DFT results

With r2SCAN+rVV10, we obtain for CaMn2Cl6 (C2/m) a formation enthalpy of -2.0 eV atom⁻¹.

Calculations on Na2CoTiO4 (Pc) with r2SCAN meta-GGA yield a formation enthalpy of -2.2 eV atom⁻¹.

With r2SCAN+rVV10, we obtain for K3Si2F11 (Cmme) a formation enthalpy of -3.4 eV atom⁻¹.

Calculations on KMgPd2H6 (Fm-3m) with r2SCAN meta-GGA yield a formation enthalpy of -0.2 eV atom⁻¹.

Calculations on WCl3 (P6_3/mcm) with r2SCAN+U yield a formation enthalpy of -1.0 eV atom⁻¹.

With r2SCAN+rVV10, we obtain for Cs2NaAuF6 (I4/mmm) a formation enthalpy of -2.4 eV atom⁻¹.

With HSE06 hybrid DFT, we obtain for Na2TiN2 (I-42d) a formation enthalpy of -0.8 eV atom⁻¹.

With r2SCAN meta-GGA, we obtain for HgCdP4N8 (C2) a formation enthalpy of -0.3 eV atom⁻¹.

Calculations on Li2Fe(SO4)2 (P-3) with r2SCAN+U yield a formation enthalpy of -1.9 eV atom⁻¹.

With DFT (PBE), we obtain for ZnMn2F6 (C2/m) a formation enthalpy of -2.3 eV atom⁻¹.

Calculations on Ni2MnF6 (Cmmm) with DFT (PBE) yield a formation enthalpy of -1.9 eV atom⁻¹.

Calculations on IrF7 (Aea2) with r2SCAN meta-GGA yield a formation enthalpy of -1.4 eV atom⁻¹.